First-principles data

[DFT-r2SCAN] InZn2SbO6 in C2/c, no. 15: electron occupation of the 3d subshell per zinc atom = 9.9, centroid of the occupied Zn 3d PDOS (E_VBM = 0) = -4.21 eV, electron occupation of the 5s subshell per indium atom = 0.6, centroid of the occupied In 5s PDOS (E_VBM = 0) = -5.29 eV, electron occupation of the 5p subshell per indium atom = 0.7, centroid of the occupied In 5p PDOS (E_VBM = 0) = -3.58 eV
[DFT-r2SCAN] Ni4Mg5Sc9 in P4/mmm, no. 123: electron occupation of the 3d subshell per scandium atom = 2.0, E_F-referenced center of mass of the occupied Sc 3d partial DOS = -1.49 eV, electron occupation of the 3d subshell per nickel atom = 8.9, E_F-referenced center of mass of the occupied Ni 3d partial DOS = -2.17 eV
[r²SCAN+rVV10] Bi2Ge3Te6 in R-3m, no. 166: electron occupation of the 6s subshell per bismuth atom = 2.0, centroid of the occupied Bi 6s PDOS (E_VBM = 0) = -11.04 eV, electron occupation of the 6p subshell per bismuth atom = 2.6, electron occupation of the 4s subshell per germanium atom = 1.9, centroid of the occupied Ge 4s PDOS (E_VBM = 0) = -7.30 eV, electron occupation of the 4p subshell per germanium atom = 2.1
[DFT-r2SCAN] ZnMgGeO4 in P4122, no. 91: electron occupation of the 3d subshell per zinc atom = 9.9, centroid of the occupied Zn 3d PDOS (E_VBM = 0) = -3.90 eV, electron occupation of the 4s subshell per germanium atom = 0.6, centroid of the occupied Ge 4s PDOS (E_VBM = 0) = -7.36 eV, electron occupation of the 4p subshell per germanium atom = 0.9, centroid of the occupied Ge 4p PDOS (E_VBM = 0) = -4.37 eV
[DFT-r2SCAN] Sn3Rh2Ba3 in Cmcm, no. 63: electron occupation of the 5p subshell per barium atom = 6.0, E_F-referenced center of mass of the occupied Ba 5p partial DOS = -13.81 eV, electron occupation of the 4d subshell per rhodium atom = 8.6, E_F-referenced center of mass of the occupied Rh 4d partial DOS = -1.95 eV, electron occupation of the 5s subshell per tin atom = 1.6, E_F-referenced center of mass of the occupied Sn 5s partial DOS = -7.18 eV
[DFT-r2SCAN] Ca2ZrF8 in I-42m: electron occupation of the 4d subshell per zirconium atom = 1.4, centroid of the occupied Zr 4d PDOS (E_VBM = 0) = -2.61 eV, electron occupation of the 2p subshell per fluorine atom = 5.7, centroid of the occupied F 2p PDOS (E_VBM = 0) = -1.30 eV
[DFT-r2SCAN] Sc4BiPSe2 in P2/m: electron occupation of the 3d subshell per scandium atom = 1.9, E_F-referenced center of mass of the occupied Sc 3d partial DOS = -2.95 eV, electron occupation of the 6s subshell per bismuth atom = 1.6, E_F-referenced center of mass of the occupied Bi 6s partial DOS = -11.57 eV, electron occupation of the 6p subshell per bismuth atom = 3.9, E_F-referenced center of mass of the occupied Bi 6p partial DOS = -2.88 eV
[DFT-r2SCAN] Sn2PdCa in P21/m, no. 11: electron occupation of the 4d subshell per palladium atom = 9.4, E_F-referenced center of mass of the occupied Pd 4d partial DOS = -3.39 eV, electron occupation of the 5s subshell per tin atom = 1.5, E_F-referenced center of mass of the occupied Sn 5s partial DOS = -7.54 eV, electron occupation of the 5p subshell per tin atom = 3.0, E_F-referenced center of mass of the occupied Sn 5p partial DOS = -2.78 eV
[r²SCAN+rVV10] C14H14CoN2O8 in P-1, no. 2: electron occupation of the 2p subshell per nitrogen atom = 2.2, centroid of the occupied N 2p PDOS (E_VBM = 0) = -7.77 eV, electron occupation of the 1s subshell per hydrogen atom = 0.6, centroid of the occupied H 1s PDOS (E_VBM = 0) = -7.52 eV, electron occupation of the 3d subshell per cobalt atom = 7.2, centroid of the occupied Co 3d PDOS (E_VBM = 0) = -1.81 eV
[DFT-r2SCAN] Cu2Gd4O in I4/mmm, no. 139: electron occupation of the 5d subshell per gadolinium atom = 2.1, E_F-referenced center of mass of the occupied Gd 5d partial DOS = -1.67 eV, electron occupation of the 4f subshell per gadolinium atom = 7.0, E_F-referenced center of mass of the occupied Gd 4f partial DOS = -5.44 eV, electron occupation of the 3d subshell per copper atom = 9.6, E_F-referenced center of mass of the occupied Cu 3d partial DOS = -3.13 eV
[DFT-r2SCAN] ZnCr4C2As in P-6m2, no. 187: electron occupation of the 4s subshell per arsenic atom = 1.6, E_F-referenced center of mass of the occupied As 4s partial DOS = -11.71 eV, electron occupation of the 4p subshell per arsenic atom = 3.6, E_F-referenced center of mass of the occupied As 4p partial DOS = -4.08 eV
[DFT-r2SCAN] La2Rh3CuAs4 in P-4m2: electron occupation of the 5d subshell per lanthanum atom = 2.2, E_F-referenced center of mass of the occupied La 5d partial DOS = -2.78 eV, electron occupation of the 4f subshell per lanthanum atom = 0.2, E_F-referenced center of mass of the occupied La 4f partial DOS = -1.84 eV, electron occupation of the 4d subshell per rhodium atom = 8.3, E_F-referenced center of mass of the occupied Rh 4d partial DOS = -2.81 eV
[DFT-r2SCAN] CuRbO in I4/mmm, no. 139: electron occupation of the 4p subshell per rubidium atom = 6.0, centroid of the occupied Rb 4p PDOS (E_VBM = 0) = -11.27 eV, electron occupation of the 3d subshell per copper atom = 9.6, centroid of the occupied Cu 3d PDOS (E_VBM = 0) = -1.81 eV, electron occupation of the 2p subshell per oxygen atom = 5.3, centroid of the occupied O 2p PDOS (E_VBM = 0) = -3.38 eV
[DFT-r2SCAN] ThCr2Si2-type Co2LaSi2 in I4/mmm, no. 139: electron occupation of the 5d subshell per lanthanum atom = 2.3, E_F-referenced center of mass of the occupied La 5d partial DOS = -2.91 eV, electron occupation of the 4f subshell per lanthanum atom = 0.2, E_F-referenced center of mass of the occupied La 4f partial DOS = -2.01 eV, electron occupation of the 3d subshell per cobalt atom = 7.9, E_F-referenced center of mass of the occupied Co 3d partial DOS = -2.07 eV
[DFT-r2SCAN] Zn17Pr2 in P63/mmc, no. 194: electron occupation of the 5d subshell per praseodymium atom = 3.4, E_F-referenced center of mass of the occupied Pr 5d partial DOS = -2.05 eV, electron occupation of the 3d subshell per zinc atom = 10, E_F-referenced center of mass of the occupied Zn 3d partial DOS = -7.68 eV
[DFT-r2SCAN] VNi5Rh6 in Immm: electron occupation of the 3d subshell per vanadium atom = 3.8, E_F-referenced center of mass of the occupied V 3d partial DOS = -2.50 eV, electron occupation of the 3d subshell per nickel atom = 8.7, E_F-referenced center of mass of the occupied Ni 3d partial DOS = -2.18 eV, electron occupation of the 4d subshell per rhodium atom = 8.3, E_F-referenced center of mass of the occupied Rh 4d partial DOS = -3.01 eV
[r²SCAN+rVV10] C5H6BrClN4 in C2/c: electron occupation of the 2p subshell per carbon atom = 2.4, centroid of the occupied C 2p PDOS (E_VBM = 0) = -5.92 eV, electron occupation of the 1s subshell per hydrogen atom = 0.6, centroid of the occupied H 1s PDOS (E_VBM = 0) = -6.31 eV, electron occupation of the 2p subshell per nitrogen atom = 3.8, centroid of the occupied N 2p PDOS (E_VBM = 0) = -4.68 eV
[r²SCAN+rVV10] Np2CeK3S6 in C2/m, no. 12: electron occupation of the 5f subshell per neptunium atom = 4.2, centroid of the occupied Np 5f PDOS (E_VBM = 0) = -0.87 eV, electron occupation of the 3p subshell per sulfur atom = 4.8, centroid of the occupied S 3p PDOS (E_VBM = 0) = -3.32 eV
[r²SCAN+U+rVV10] HgVSbCl6 in P312: electron occupation of the 5d subshell per mercury atom = 10, centroid of the occupied Hg 5d PDOS (E_VBM = 0) = -3.80 eV, electron occupation of the 3d subshell per vanadium atom = 3.4, centroid of the occupied V 3d PDOS (E_VBM = 0) = -2.48 eV, electron occupation of the 5s subshell per antimony atom = 2.0, centroid of the occupied Sb 5s PDOS (E_VBM = 0) = -7.75 eV
[DFT-r2SCAN] AlGa4Pd3Ca2 in P-4m2, no. 115: electron occupation of the 3p subshell per aluminum atom = 2.3, E_F-referenced center of mass of the occupied Al 3p partial DOS = -3.50 eV
[DFT-r2SCAN] AuPtF6 in C2/c, no. 15: electron occupation of the 5d subshell per platinum atom = 7.4, centroid of the occupied Pt 5d PDOS (E_VBM = 0) = -3.66 eV, electron occupation of the 5d subshell per gold atom = 9.2, centroid of the occupied Au 5d PDOS (E_VBM = 0) = -2.21 eV, electron occupation of the 2p subshell per fluorine atom = 5.5, centroid of the occupied F 2p PDOS (E_VBM = 0) = -4.02 eV
[DFT-r2SCAN] Sn3Sc4 in I-43d, no. 220: electron occupation of the 3d subshell per scandium atom = 1.8, E_F-referenced center of mass of the occupied Sc 3d partial DOS = -1.81 eV, electron occupation of the 5s subshell per tin atom = 1.4, E_F-referenced center of mass of the occupied Sn 5s partial DOS = -7.68 eV, electron occupation of the 5p subshell per tin atom = 3.4, E_F-referenced center of mass of the occupied Sn 5p partial DOS = -2.33 eV
[DFT-r2SCAN] SrMgRhGe2 in I-4m2: electron occupation of the 4d subshell per rhodium atom = 8.5, E_F-referenced center of mass of the occupied Rh 4d partial DOS = -2.15 eV, electron occupation of the 4s subshell per germanium atom = 1.6, E_F-referenced center of mass of the occupied Ge 4s partial DOS = -8.66 eV, electron occupation of the 4p subshell per germanium atom = 3.5, E_F-referenced center of mass of the occupied Ge 4p partial DOS = -2.56 eV
[r²SCAN+rVV10] Sn6Bi2Se9 in Cmcm, no. 63: electron occupation of the 4p subshell per selenium atom = 4.5, centroid of the occupied Se 4p PDOS (E_VBM = 0) = -3.24 eV